Calculated properties

1. the reaction HCO* → CO* + H* on Al-terminated Al3Ti(110): RPBE//rev-vdW-DF2 (remark: not checked against measurements) reaction energy E_rxn, non-interacting separate adsorbates -0.14 eV
2. dissociation of adsorbed NO into adsorbed N and O on Al/Sc-terminated Al₃Sc(111): optB88-vdW//rev-vdW-DF2 (remark: not checked against measurements) reaction energy E_rxn, non-interacting separate adsorbates -3.72 eV
3. reaction Ti(CH3)2Cp2* → Ti(cyclo[CCHCHCHCH])(CH3)2(Cp)* + H* on Si-terminated C54-TiSi2(111): optB88-vdW//rev-vdW-DF2 (remark: this method puts whole depositions too far uphill) reaction energy E_rxn, non-interacting separate adsorbates -0.21 eV
4. Si(100) (2×1) reconstructed surface with every dimer atom capped by one H, reaction Ru(C6H6)(chd) → Ru(C6H6)* + chd (Ru(C6H6)(chd) = (benzene)(1,3-cyclohexadiene)ruthenium), 1.18 nm² cell: rev-vdW-DF2//r²SCAN+rVV10 (remark: not checked against measurements) reaction energy from the separated reactants to the separated products 0.26 eV
5. (0001)-oriented beta-Si₃N₄ with surface concentrations of 6.0 NH₂/nm2 and 6.0 NH/nm2, reaction N-SiH3* + NH2 → N-SiH2* + NH3 (hydrogen abstraction by a radical; following N-H* + SiH3(NiPr2) → N-SiH3* + HNiPr2; the grafted Si is bonded to one NH of the surface), 1.50 nm² cell: HSE06-D3(BJ)//r²SCAN+rVV10 with a ωB97M-V cluster correction (remark: not checked against measurements) reaction energy from separated reactants to separated products -0.85 eV, reaction energy ΔE_r before product desorption, referenced to the separated reactants -1.01 eV, volatile by-product desorption energy 0.16 eV
6. the reaction SiClCH3* → CH3* + SiCl* on Ir(111): optB88-vdW//rev-vdW-DF2 (remark: not checked against measurements) reaction energy E_rxn, non-interacting separate adsorbates 0.01 eV
7. H transfer from CH₃CH₂OH* to iPr-amd* to form HiPr-amd* and CH₃CH₂O* on Co(0001), HiPr-amd: N,N'-diisopropylacetamidine, iPr-amd: N,N'-diisopropylacetamidinate: optB88-vdW//rev-vdW-DF2 (remark: not checked against measurements) reaction energy E_rxn, non-interacting separate adsorbates -0.45 eV
8. H₂O_ad → OH_ad + H_ad on IrSi (011) (Si-terminated, axes b < a < c): rev-vdW-DF2 (remark: not checked against measurements) reaction energy E_rxn, non-interacting separate adsorbates -0.89 eV
9. bare amorphous InGaZnO4, reaction Ta(NMe2)5 → Ta(NMe2)4* + NMe2* (dissociative adsorption), 1.16 nm² cell: HSE06-D3(BJ)//r²SCAN+rVV10 (remark: not checked against measurements; one patch of a glass that a learned potential made; other bonds change too) reaction energy relative to the separated reactants -3.86 eV
10. hydrogen abstraction from HCOOH* by acac*, yielding HCOO* and Hacac*, on Mo(110), Hacac: acetylacetone (enol), acac: acetylacetonate: RPBE//rev-vdW-DF2 (remark: not checked against measurements) reaction energy E_rxn, non-interacting separate adsorbates 0.20 eV
11. bare (100) face of TiN, reaction [CHO2]* + MoO2Cl2 → Cl* + [CHO2]MoO2Cl* at a full inhibitor layer of HCOOH (bound by HCOOH → CHO2* + ½ H2; 5.6 per nm²), 1.78 nm² cell: rev-vdW-DF2//r²SCAN+rVV10 (remark: not checked against measurements; in the adsorbed product the ligand only bridges to the surface) energy change of reaction from isolated reactants to adsorbed products -0.04 eV
12. MoO* + * → Mo* + O* on Si-terminated tetragonal MoSi₂(112), with * a surface site: RPBE//rev-vdW-DF2 (remark: this method puts whole depositions too far uphill) reaction energy E_rxn, non-interacting separate adsorbates 0.57 eV
13. the reaction Al(CH3)Cl2* → Al(CH3)Cl* + Cl* on Al/Rh-terminated RhAl(110): RPBE//rev-vdW-DF2 (remark: this method puts whole depositions too far uphill) reaction energy E_rxn, non-interacting separate adsorbates -0.10 eV
14. the reaction CH3CH(CH3)NCH2* → CH3CH(CH3)NCH* + H* on Al/Ni-terminated NiAl(110): RPBE//rev-vdW-DF2 (remark: not checked against measurements) reaction energy E_rxn, non-interacting separate adsorbates -0.08 eV
15. Si₀.₅Ge₀.₅(100)-2×1 surface with one hydrogen atom bonded to each end of every dimer, reaction PCl3 → PCl2* + Cl* (opening one of the surface's Si-Ge bonds), 1.22 nm² cell: r²SCAN+rVV10 (remark: not checked against measurements; one random arrangement of the alloy) reaction energy with the products still adsorbed and the surface annealed, referenced to the separated reactants -0.93 eV
16. dissociation of adsorbed CH into C* and H* on W(110): r²SCAN+rVV10//rev-vdW-DF2 (remark: not checked against measurements) reaction energy E_rxn, non-interacting separate adsorbates 0.01 eV
17. amorphous SiBCN containing 8 atomic percent hydrogen (modeled as Si₂₈B₂₄N₅₄C₈H₁₀), reaction B-C + HF → B-F + H-C of one molecule with one B-C bond, at one 1.78 Å bond picked as typical, with the attacked B bonded to 3 N and 1 C, and the leaving C to 3 B and 1 Si at angles of 81°, 94° and 122° to the bond: r²SCAN on r²SCAN+rVV10 geometries (remark: the same calculation in r2SCAN+rVV10 missed its lab check on reaction energies; the glass is a bond-switching model; this glass's gap and easiest reactions may be those of defects; the molecule splits at another bond first) energy change on reaction, starting from the free gas and the gas-free glass (negative when favoured) 0.02 eV
18. amorphous HfO₂ surface with an F coverage of 6.7 nm⁻², ligand transfer F* + Hacac → acac* + HF, which hands acac to a top Hf atom (originally bonded to 5 F and 1 O), 1.19 nm² cell: ωB97M-V//r²SCAN+rVV10 (remark: not checked against measurements; one patch of a glass that a learned potential made; the product has a lower form; the surface is metastable, as it has a lower form) reaction energy from the separated reactants to the separated products 0.40 eV, ΔE_des of the gaseous product 1.08 eV
19. 4H-SiC(0001) with bilayer steps and an adsorbed H layer, reaction H* + H* → H2(g) (recombinative desorption) at two neighbouring atoms of a step's edge (C-H and C-H), 2.62 nm² cell: rev-vdW-DF2//r²SCAN+rVV10 (remark: not checked against measurements) ΔE to the non-interacting products (reaction energy) 4.21 eV
20. surface decomposition of CH₃C(CH₃)NCHC* to CH₃C(CH₂)NCHC* + H* on the Si termination of CoSi₂(111): optB88-vdW//rev-vdW-DF2 (remark: not checked against measurements) reaction energy E_rxn, non-interacting separate adsorbates 0.37 eV
21. amorphous SiO₂ with 4.1×10¹⁴ OH/cm², reaction O-H* + MoCl5 → O-MoCl4* + HCl at a full inhibitor layer of (dimethylamino)trimethylsilane (bound by SiMe3(NMe2) + H* → SiC3H9* + C2H7N; 2.8 per nm²), 1.45 nm² cell: optB88-vdW//r²SCAN+rVV10 (remark: not checked against measurements; one patch of a glass that a learned potential made; the slab has a lower form) energy change of reaction from isolated reactants to adsorbed products 1.23 eV
22. the reaction Ru(chd)(CO)2* → Ru(CO)2* + chd* on Ru(10-15), chd: 1,3-cyclohexadiene: RPBE//rev-vdW-DF2 (remark: this method puts whole depositions too far uphill) reaction energy E_rxn, non-interacting separate adsorbates -0.54 eV
23. clean (111) facet of Cu, reaction HfCl4 → HfCl3* + Cl* at a full inhibitor layer of CF3COOH (bound by CF3COOH → C2O2F3* + ½ H2; 6.1 per nm²), less one molecule per cell,, 1.48 nm² cell: optB88-vdW//r²SCAN+rVV10 (remark: not checked against measurements; the inhibitors move aside, over an unknown barrier) energy change of reaction from isolated reactants to adsorbed products -1.20 eV
24. reaction Ta((CH3)3CN)(CH3NCH2)(N(CH3)2)2* → Ta((CH3)3CN)(N(CH3)2)2* + CH3NCH2* on N-terminated ε-TaN(10-11): rev-vdW-DF2 (remark: this method puts whole depositions too far uphill) reaction energy E_rxn, non-interacting separate adsorbates -2.18 eV